Simulation summary

orthorhombic RaSr$_{2}$PdO$_{5}$ (space group Immm), -1.6% uniaxial strain along [010]; PET-MAD-S 1.6 (machine-learned potential); energy relative to the unstrained cell: 1.874 meV/atom; uniaxial stress, positive in tension: -2.431 GPa
cubic beryllium telluride (BeTe) (space group F$\bar{4}$3m), +0.8% biaxial strain in the (111) plane; CHGNet 0.3.0+D3(BJ) (machine-learned potential); energy relative to the unstrained cell: 1.451 meV/atom; mean in-plane stress, positive in tension: 1.198 GPa